Simulation summary

crystal & symmetry & method & result \\
\hline
strontium silver gold germanide (Sr$_{2}$AgAu$_{6}$Ge) & C2/m & r²SCAN & resistivity–mean free path product along the worst axis 43.6 ×10⁻¹⁶ Ω m² \\
MoRh3Pt12 & P4/mmm & r²SCAN & resistivity–mean free path product along the worst axis 12.9 ×10⁻¹⁶ Ω m²; spin polarization of the current -7 % \\
La$_{2}$ScPd$_{3}$Sn$_{4}$ intermetallic & P$\bar{4}$m2 & r²SCAN & resistivity–mean free path product along the worst axis 93.5 ×10⁻¹⁶ Ω m² \\
Mg2ZrFe9 & R-3m & r²SCAN & resistivity–mean free path product along the worst axis 17.4 ×10⁻¹⁶ Ω m²; spin polarization of the current 62 % \\
LaNi4Cu & P-6m2 & r²SCAN & resistivity–mean free path product along the worst axis 17.5 ×10⁻¹⁶ Ω m²; spin polarization of the current 27 % \\
barium manganese carbide (BaMn$_{2}$C$_{2}$) & I4/mmm & r²SCAN & resistivity–mean free path product along the worst axis 50.1 ×10⁻¹⁶ Ω m² \\
Pd$_{12}$In$_{3}$Al intermetallic & P4/mmm & r²SCAN & resistivity–mean free path product along the worst axis 13.8 ×10⁻¹⁶ Ω m² \\
hafnium tantalum carbide (HfTa$_{5}$C$_{5}$) & C2/m & r²SCAN & resistivity–mean free path product along the worst axis 21.1 ×10⁻¹⁶ Ω m² \\